With CHGNet 0.3.0+D3(BJ) (machine-learned potential), we obtain for CdI2-type HfS$_2$ a lowest optical phonon at the zone centre (negative if imaginary) of 142.6 cm⁻¹.

Calculations on SnGe$_3$ (space group #164) (ε$_{biax}$ = +1.6% in the (0001) plane) with r2SCAN yield a lowest optical phonon at the zone centre (negative if imaginary) of 40.61 cm⁻¹.